Computed values

* GeSb2Se4 [No. 160], isolated sheet, layer number N = 1: DFT (r2SCAN) calculated minimum direct energy gap 0.511 eV
* monoclinic HfO2 [P21/c], neutral Hf vacancy, 24-atom cell: r2SCAN+D3(BJ)-ATM total spin moment per cell 4 μ_B, maximum site-projected spin moment 0.810 μ_B
* lithium gold germanide Li2AuGe [No. 216]: PBE+D3(BJ) DOS within ~0.4 eV of EF 0.244 states/eV per atom
* antifluorite dilithium telluride(1 1 1) surface [No. 225], slab thickness = 14.9 Å: DFT (PBE) (remark: doubtful: it includes the strain energy of another functional's geometry) surface energy 0.2 J/m²
* hafnium zirconium tin oxide Hf2ZrSnO8 [No. 47], Y-for-Hf substitution (site 1 of 2), substitution level 1/4: DFT (r2SCAN) (remark: doubtful: the moment doesn't fit the electron count, so bands are partly filled on this k-mesh) total spin moment per cell 0.673 μ_B, maximum site-projected spin moment 0.067 μ_B
* ecandrewsite (zinc metatitanate): SevenNet-0 (machine-learned potential) atomic volume 11 Å³/atom
* Mg6P2SbAs [C2/m]: PET-OMAD-S (machine-learned potential) Hill shear modulus 30.01 GPa, E_Hill 75.03 GPa, highest phonon frequency at q = 0 for the cell used in the calculation 352.9 1/cm
* Na2WO4 (sodium wolframate) [No. 227], Mo-for-W substitution, substitution level 1/4: DFT (PBE) (remark: doubtful) substitutional energy 0.4 eV